{"compound": "InGaZnO₄", "space_group": "P2/m", "system": "substitutional nitrogen impurity at the oxygen site, with its cations ordered, on the O site with 2 Ga + 2 Zn neighbours at a mean 1.99 Å, net spin 2 μB at charge +3 and 1 μB at charge +2", "method": "DD-r²SCAN", "remark": "one charge is never the lowest (negative U); the spin is unsure; an unsure charge correction", "mass-weighted displacement ΔQ between charge states +3 and +2 [amu^½ Å]": 5.24, "largest shift in atomic position between the relaxed +3 and +2 charge states [Å]": 0.40}
{"compound": "ytterbium-doped tetragonal Hf₀.₅Zr₀.₅O₂ (space group P42/nmc) with Yb on 6.25% of its cation sites and compensating vacancies on 1.56% of its O sites", "system": "stress-free, one quasi-random Hf15Zr15Yb2O63 cell", "method": "r²SCAN+rVV10", "remark": "not checked against measurements", "bulk modulus K (VRH) [GPa]": 200, "shear modulus (Voigt–Reuss–Hill average) [GPa]": 73}
{"compound": "amorphous SiO2 of low density", "method": "r²SCAN on r²SCAN+rVV10 cells", "remark": "the glass is a bond-switching model", "static dielectric constant": 3.31, "electronic dielectric constant": 1.98}
{"compound": "reaction Mo(C₂H₄)(g) → Mo(g) + C₂H₄(g)", "method": "PBE0-D3(BJ)//ωB97X-D3(BJ)", "remark": "not checked against measurements", "ΔE_diss(0 K) [eV]": 0.88}
{"compound": "surface reaction NH₃* + F* → NH₂* + HF* on the Si-terminated (112) surface of tetragonal MoSi₂", "method": "optB88-vdW//rev-vdW-DF2", "remark": "the same calculation in rev-vdW-DF2 missed its lab check; the top lies below the separated reactants or products", "reaction barrier referenced to the separately adsorbed reactants [eV]": 1.11}
{"compound": "N₂ on the fully Si–H terminated Si(111) surface", "system": "coverage 0.87 per nm², intact", "method": "HSE06-D3//r²SCAN+rVV10", "remark": "not checked against measurements", "ΔE_ads (negative means binding) [eV]": -0.09}
{"compound": "wurtzite Ga0.75Sc0.25N with Gd on 2.08% of the cation sites", "system": "stress-free, one quasi-random Ga35Sc12GdN48 cell, uniform polarization reversal through the layered hexagonal structure", "method": "HSE06 on r²SCAN+rVV10 geometries", "remark": "4f levels left out", "calculated Eg (at the transition state) [eV]": 2.69}
{"compound": "ordered Hf₀.₅Zr₀.₅O₂", "space_group": "Pc", "system": "carbon-nitrogen pair (C_{O}–N_{O}), polar orthorhombic phase, Hf and Zr in alternate (001) planes, charge -1, on the O site with 2 Hf at 2.12 to 2.24 Å and 2 Zr at 2.15 to 2.26 Å and the O site with 2 Zr at 2.04 to 2.16 Å and 1 Hf at 2.13 Å", "method": "r2SCAN meta-GGA", "net Bader charge of one zirconium atom located 2.9 Å from the centre of the defect [e]": 2.54, "net Bader charge of one oxygen atom located 3.1 Å from the centre of the defect [e]": -1.34, "net Bader charge of one hafnium atom located 3.2 Å from the centre of the defect [e]": 2.63, "avg. Bader charge (2 O sites, 3.3 Å from defect center) [e]": -1.33, "net Bader charge of one oxygen atom located 3.5 Å from the centre of the defect [e]": -1.34, "net Bader charge of one hafnium atom located 3.6 Å from the centre of the defect [e]": 2.62}
{"compound": "AlN (wurtzite), Be content 25% and Ti content 25% of cation sites", "system": "stress-free, one quasi-random Al24Be12Ti12N48 cell", "method": "HSE06 hybrid DFT", "remark": "linear only in small strains", "open-circuit LA velocity along c, vL^D [km/s]": 7.98}
{"compound": "gas-phase ion-pair formation e⁻ + PdCl2(PMe3) → PdCl2⁻ + PMe3⁺ + e⁻", "method": "B2GP-PLYP-D3(BJ)//ωB97X-D3(BJ)", "remark": "not checked against measurements", "thermochemical threshold Eth(0 K) [eV]": 7.00}
{"compound": "5-layer stack of BN in Ab Bc Cb Ac Ca stacking", "system": "sites lettered from the bottom, anions in capitals", "method": "DFT-LDA", "remark": "not checked against measurements", "VBM energy with the top-side vacuum level set to zero [eV]": -6.134, "conduction band minimum relative to the top vacuum level [eV]": -2.165}
{"compound": "CuAl₂", "space_group": "I4/mcm", "system": "Ti_Al–Ti_Al defect pair, θ phase structure, 96-site supercell", "method": "r2SCAN meta-GGA", "remark": "not checked against measurements", "Eb of the most stable configuration found (Eb > 0 for attraction) [eV]": 0.148}